Calculated properties

With DFT (r2SCAN), we obtain for Ba5CaO6 in P-3m1, No. 164 a ΔEf of -2.78 eV per atom.
Calculations on the (110) face of ThP2 in P21/m, No. 11 with r2SCAN+rVV10 yield a work function of 3.38 eV.
Calculations on GdNiGe3 in Cmmm, No. 65 with DFT (r2SCAN) yield a V/N of 18.1 Å³ per atom.
With DFT (r2SCAN), we obtain for K3Br2Cl in P-3m1, No. 164 a D_calc of 2.52 g cm⁻³, a decomposition energy (negative if stable) of 2 meV per atom and a cohesive energy of the solid of 3.15 eV per atom.
Calculations on BaHF in Pnma with a fit to the RPA's screening (on r2SCAN's bands) yield a range-separation parameter of 1.28 Å⁻¹.
With DFT (PBE), we obtain for the (10-12) face of BaCuSi in P63/mmc, No. 194 a γ_surf of 0.58 J m⁻².
With VASP (mBJ), we obtain for 1.1 µm of AlAs, doped to 1e15 cm⁻³ a breakdown voltage of 55.0 V and a field at which the hole impact ionization coefficient reaches 10⁴ cm⁻¹ of 0.589 MV/cm.
Calculations on Pt3Sn/Ru(0001) at 150 °C with RPBE energies in a Boltzmann average over cells with 0 to 3 CO yield a θ_CO of 0.00 ML.